Simulation summary

formula, symmetry, system, theory, remark, result
"Si(100)-(2×1), with one H on each dimer atom, after adding 5.1 HCl per nm²", -, "one impact of a neutral 25 eV Ar atom, incident along the normal, aimed at a point 0.1 Å from the highest Si atom, on a line that passes 1.65 Å from Cl 1.1 Å above the top and 0.10 Å from Si at the top, slab at 0 K", r²SCAN molecular dynamics, "one trajectory, not a mean", "greatest depth of the Ar (below the host's highest atom, negative above it) -1.34 Å; closest approach of the projectile to any Cl atom 2.05 Å; closest approach of the projectile to any Si atom 1.62 Å; greatest recoil energy of any of the slab's Si atoms 4.26 eV; greatest recoil energy of any of the slab's H atoms 0.57 eV; greatest recoil energy of any of the slab's Cl atoms 4.80 eV"
amorphous oxide with a metal composition of In:Ga:Zn = 1:3:2, -, "O atom (bonded to 3 Ga; 2.55 Å from the defect) at an O vacancy with one H 2.6 Å away (charge -1; as H on metal; the missing O was bonded to 1 Ga and 3 Zn; the metals nearest to the vacant site are Ga at 1.5 Å, Zn at 1.7 Å, Zn at 1.8 Å, Zn at 3.0 Å and Ga at 3.3 Å)", HSE06 on r²SCAN geometries, "such values missed their lab check; a learned potential made the glass; metals trap two of the electrons, and in HSE06 such forms are almost never as stable as charge +1", quadrupole coupling C_Q of ¹⁷O 4.25 MHz
monoclinic HfO2, P21/c, "Se on O's site, threefold O site, neutral, Se relaxed off the site", HSE06 (partly with r²SCAN force constants) + T-matrix, not checked against measurements; the host's anharmonic force constants fit less well than usual, "lowest resonant phonon-scattering frequency (sharp or broad, from the scattering phase shifts) 3.0 THz"
amorphous Al2O3 film with W(110) top and bottom electrodes and 6.2 × 10¹⁴ cm⁻² of extra oxygen, -, O atom (bonded to 3 Al at 1.75 to 1.80 Å; 2.4 Å from the defect's centre; 3.4 Å into the amorphous Al2O3 from the electrode's outer plane) at F on O's site (1.8 Å into the amorphous Al2O3 from the electrode's outer plane) in a stack, PBEsol ΔSCF on r²SCAN geometries, "atoms' shifts narrowly missed their lab check; one small model of the interface; the stack has a lower, rebuilt form; includes a wider rearrangement of the stack; atoms move off their sites", core-level O 1s binding-energy shift (relative to the same atom without the defect) -0.41 eV; initial-state part of the O 1s shift (relative to the same atom without the defect) -0.51 eV; final-state (screening) part of the O 1s shift (relative to the same atom without the defect) 0.10 eV
wet-chemical oxidation of the Si-Si bond in the silicon model cluster SiH3-SiH3 by aqueous HO2⁻, -, "6 additional explicit water molecules, 1 M etchant, stepwise oxidation, alternative to the lowest pathway found", ωB97M-V/SMD//B3LYP-D4, this method missed its lab check, Gibbs energy barrier at 25 °C (largest rise from the reactants or any minimum reached first) 66.7 kJ/mol
cubic Y2O3, Ia-3, "Cu on Y's site, on the Y site with 6 O neighbours at a mean 2.28 Å, net spin 1 μB at charge +1 and 2 μB at charge 0, in a metastable form at charge +1", DD-r²SCAN, "may be a broken-symmetry spin state; the carrier changes its orbital on the way; the host also self-traps holes; such barriers missed their lab check, and real ones can be far lower", Marcus capture barrier (hole capture at charge 0) 0.00 eV
gaseous SnF3(NH2), -, name: amidotrifluorotin, binary-encounter-Bethe (BEB) theory on Hartree-Fock orbitals with an ωB97M-V threshold, this method missed its lab check, peak total electron-impact ionization cross section 7.74 Å²
interstitial H in amorphous In-Ga-O with an In/Ga atomic ratio of 1/2, -, "structure 7, 180 atoms per cell, EF = EC, μ = ½E(H2)", HSE06 (relaxed in HSE06), a learned potential made the glass; not checked against measurements, formation energy at the most stable site (charge +1) -0.93 eV
β-Si3N4 (0001) covered by 6.0 F and 6.0 NH per square nanometre, -, "C atom (bonded to H, O and 2 C) of intact adsorbed AlMe2(OiPr), adsorbed at a surface density of 0.67 × 10¹⁴ per cm²", r²SCAN ΔSCF on r²SCAN+rVV10 geometries, "not checked against measurements; at best metastable, as a reacted form is lower", "core-level C 1s binding-energy shift (relative to C bonded to H, O and 2 C in gaseous AlMe2(OiPr)) -0.88 eV; initial-state part of the C 1s shift (relative to C bonded to H, O and 2 C in gaseous AlMe2(OiPr)) -0.08 eV; final-state (screening) part of the C 1s shift (relative to C bonded to H, O and 2 C in gaseous AlMe2(OiPr)) -0.80 eV"
wurtzite GaN, P63mc, "As on N's site next to Li on Ga's site, charge -1, spin 1/2, about C3v symmetry, nucleus: N with 4 Ga at 1.94 to 1.96 Å, 3.46 Å from the atom with the most spin, mean of 3 alike", hybrid DFT (HSE06), -, principal ¹⁴N hyperfine value (smallest in size) 4.22 MHz; principal ¹⁴N hyperfine value (middle in size) 4.27 MHz; principal ¹⁴N hyperfine value (largest in size) 9.54 MHz; core-polarization part of the isotropic ¹⁴N hyperfine coupling -1.67 MHz
α-Al2O3, -, "Be_Al, charge +2, C3 symmetry, local vibrational mode: the only one, 2-fold degenerate", HSE06 at r²SCAN's lattice, "its lab check passed, but had no case like this; the ground state's spin is unsure; may lie within the host's longitudinal optical band", harmonic wavenumber 934 cm-1
4H-SiC, -, "vanadium-for-silicon substitution neighboring a phosphorus-for-carbon substitution, 4H polytype, charge +2, on the C site with 4 Si at 1.89 Å and the Si site with 4 C at 1.88 to 1.89 Å, atom: P with 3 Si at 2.18 Å and 1 V at 2.34 Å, part of the defect", HSE06 ΔSCF on r²SCAN geometries, "such values missed their lab check, which had only other elements", core-level P 2p binding-energy shift (relative to P on Si's site at charge +1) -2.86 eV
otherwise bare GaAs(110) surface under +3.0% biaxial strain, -, "reaction H* + H* → H2(g) (recombinative desorption) at two bonded surface atoms (Ga-H and As-H), lateral cell area of 1.44 nm²", rev-vdW-DF2//r²SCAN+rVV10, not checked against measurements, "reaction energy (to the separated products) 0.03 eV; reaction energy (to the adsorbed products, before desorption) -0.02 eV; desorption energy of the gaseous product 0.06 eV"
TiSi, Pnma, "dissolved Ni, rich limits set by the pure elements or spontaneous vacancies, ignoring other compounds", PBEsol on r²SCAN geometries, the same calculation in r2SCAN missed its lab check, "equilibrium activation energy of diffusion by Ti vacancies, from its most stable site (Ti-rich) 9.33 eV; equilibrium activation energy of diffusion by Ti vacancies, from its most stable site (Si-rich) 4.60 eV"
cubic diamond (C), -, "Ni_C, charge -2, spin 1, about C3v symmetry, nucleus: Ni with 4 C at 1.77 to 1.78 Å, part of the defect and with the most spin", PBEsol on HSE06 geometries, -, net spin on the atom (in its Voronoi cell) 0.927 electrons
wurtzite AlN, #186, "Y_Al–Be_Al pair, ground-state structure at each charge state q", DD-r²SCAN, its two charges lie on unlike sites or axes; not checked against measurements, transition level above valence band (0/-1) 1.67 eV; pressure coefficient of the transition level's height above the valence band (0/-1) 10 meV/GPa; pressure coefficient of the transition level's depth below the conduction band (0/-1) 34 meV/GPa
monoclinic ZrO2, P21/c, "Ta on Zr's site next to Y on Zr's site, charge -1, spin 1/2, about C1 symmetry, nucleus: Zr with 7 O at 2.05 to 2.28 Å, 3.43 Å from the atom with the most spin", DD-PBE0 on HSE06 geometries, not checked against measurements, quadrupole coupling eQVzz/h of ⁹¹Zr -23.4 MHz
V at an Mo site in a-Mo2C, -, averaged over the different sites, DFT (r2SCAN), not checked against measurements; a learned potential made the glass, substitution energy (against bulk V and bulk Mo) -0.74 eV
reaction Ru(acac)2(CO)2* + O* → Ru(acac)(CO)2* + CH3C(O)2CHC(CH3)O* on Ru(0001) precovered with 7.5 O per nm², -, "1.59 nm² cell, acac: acetylacetonate", rev-vdW-DF2, "this method missed its lab check on clean surfaces' barriers; the barrier may be too low, as DFT didn't follow the whole path; DFT didn't follow the whole path", activation barrier from the separately adsorbed reactants 2.31 eV
α-cristobalite SiO2(101) with 4.9 single silanols per nm², -, "band of the rock of CH3 bonded to Si (the highest in wavenumber of 3 such; 3 modes per cell) at the reacting site before the step O-SiMe3* + AlMe3 → O-AlMe2* + SiMe4 (earlier: SiMe3(NMe2) binds at O-H and loses NMe2 as HNMe2), 1.6 nm² cell", r²SCAN+rVV10, such values missed their lab check in r2SCAN+rVV10, harmonic wavenumber (intensity-weighted mean) 856 cm-1; harmonic wavenumber with D in place of H 753 cm-1
"gallium zinc oxide (amorphous, 1 Ga per 5 Zn)", -, "O atom (bonded to 4 Zn; 3.25 Å from the defect) at an O vacancy (charge 0; the missing O was bonded to 1 Ga and 3 Zn; nearest metals Ga at 1.5 Å, Zn at 1.6 Å, Zn at 2.7 Å, Zn at 2.8 Å and Zn at 3.1 Å)", DFT (r2SCAN), such values missed their lab check; a learned potential made the glass, quadrupole coupling C_Q of ¹⁷O 1.02 MHz; field-gradient asymmetry η 0.50
polar orthorhombic HfO2 (space group 29) with cation-site La at 12.5% and compensating O vacancies on 3.12% of the O sublattice, -, "film orientation (001), 0% biaxial strain, single quasi-random Hf28La4O62 supercell, lowest unconstrained path located for switching 32 formula units", r²SCAN+rVV10, not checked against measurements, switching barrier 81.3 meV per formula unit
amorphous InGaZnO4 with 6.9 × 10¹⁴ OH groups/cm², -, "reaction O-SiMe2(NMe2)* + H2O → O-SiMe2(OH)* + HNMe2 (co-reactant's ligand exchange; following O-H* + SiMe2(NMe2)2 → O-SiMe2(NMe2)* + HNMe2; the grafted Si is bonded to one O of the surface), lateral cell size 1.16 nm²", r²SCAN+rVV10, not checked against measurements; one patch of a glass that a learned potential made, "adsorption energy before reaction (negative if bound) -0.75 eV; reaction energy (from the separated reactants to the separated products) -0.41 eV; reaction energy (from the separated reactants to the separated products, at the best site found) -0.49 eV"
2H-MoSe2, -, K_Mo, r²SCAN+rVV10 with HSE06 band edges, -, transition level above valence band (-1/-2) 0.87 eV; transition level below conduction band (-1/-2) 0.53 eV
oxidative attack of aqueous ClO⁻ on the Ge–Si bond of the Ge(SiH3)3–SiH3 cluster model of SiGe, -, "stepwise oxidative pathway, 1 M etchant, 3 added explicit waters", r²SCAN-D4/SMD//B3LYP-D4, this method missed its lab check, "Gibbs energy of the reactant complex relative to the separated reactants (25 °C) 38.9 kJ/mol; Gibbs energy of the first transition state relative to the separated reactants (Si-O forms, 25 °C) 44.3 kJ/mol; Gibbs energy of the intermediate relative to the separated reactants (with the bond whole, 25 °C) 40.6 kJ/mol; Gibbs energy of the second transition state relative to the separated reactants (Ge-O forms, Ge-Si breaks and O-Cl breaks, 25 °C) 31.1 kJ/mol; Gibbs energy of the product complex relative to the separated reactants (25 °C) -346.5 kJ/mol"
oxygen-vacancy–nitrogen complex near the amorphous HfO2/amorphous SiO2 interface (model no. 2), -, "a-HfO2 side of interface 1, d = 0.3 Å", DFT (r2SCAN), one site in one model; a metastable level in HSE06; the glass itself may hold the carrier; the same calculation in HSE06 missed its lab check, transition level above valence band of amorphous HfO2 (+2/+1) 0.35 eV
HF2⁻/NH4⁺ attack on the Si–N bond of Si(OSiH3)3–NHSiH3 (SiON cluster model) in water, -, "with 3 extra water molecules treated explicitly, 1 mol L⁻¹ preassembled etchant, via an associative pathway", LC-ωPBE-D3(BJ)/SMD//B3LYP-D4, this method missed its lab check, "Gibbs energy of the reactant complex relative to the separated reactants (25 °C) 29.8 kJ/mol; Gibbs energy of the first transition state relative to the separated reactants (Si-F forms and H transfer, 25 °C) 53.4 kJ/mol; Gibbs energy of the first intermediate relative to the separated reactants (adduct, 25 °C) 33.8 kJ/mol; Gibbs energy of the second transition state relative to the separated reactants (H transfer, 25 °C) 49.2 kJ/mol; Gibbs energy of the second intermediate relative to the separated reactants (adduct, 25 °C) 7.0 kJ/mol; Gibbs energy of the third transition state relative to the separated reactants (Si-N breaks, 25 °C) 27.0 kJ/mol"
Ta substituting for Si at the coincidence interface of tetragonal MoSi2(110) with Ti-terminated TiN(111), -, "one solute atom per 0.71 nm², matched at 4:9 surface cells, rotated by 0.1°, TiN strained by 0.9% and 0.6%", DFT (r2SCAN), "not checked against measurements; an idealized interface, with no sites tried inside the TiN; the conductor would break within itself first", free-surface segregation energy from a substitutional site in bulk MoSi2 (negative if bound) (solute on the MoSi2 fracture surface) -2.10 eV
zinc-blende GaP, #216, "Te_P–Si_Ga pair, charge +1, spin 1/2, about C3v symmetry, nucleus: P with 4 Ga at 2.36 to 2.37 Å, 5.88 Å from the atom with the most spin, mean of 6 alike", hybrid DFT (HSE06), "this charge is never the stable one; rough, as it's sensitive to the k-mesh; the isotropic part lacks core polarization", principal ³¹P hyperfine value (smallest in size) 14.9 MHz; principal ³¹P hyperfine value (middle in size) 15.4 MHz; principal ³¹P hyperfine value (largest in size) 18.1 MHz
second transition state in the aqueous cleavage of the Si-O bond of Si(OSiH3)3-OH (a cluster model of SiO2) by water (helped by H2PO4⁻), -, "3 further explicit waters, etchant at 1 mol/L, associative path; at this point: H transfer", B3LYP-D4/C-PCM, -, Si-O distance (bond to the leaving group) 1.700 Å; magnitude of the imaginary frequency 353 cm-1
reaction step Ta(CH3O)4(NH3)(ad) → Ta(CH3OH)(CH3O)3(NH2)(ad) over ε-TaN(10-11) with nitrogen termination, -, -, optB88-vdW//rev-vdW-DF2, the same calculation in rev-vdW-DF2 missed its lab check, activation barrier from the adsorbed reactant 1.06 eV
"indium zinc oxide (amorphous, 1 In per 1 Zn)", -, "O atom (bonded to 3 In and 1 Zn at 2.06 to 2.32 Å), defect-free, melt-quenched sample 7", LAK on r²SCAN geometries, such values missed their lab check; a learned potential made the glass, quadrupole coupling C_Q of ¹⁷O 2.41 MHz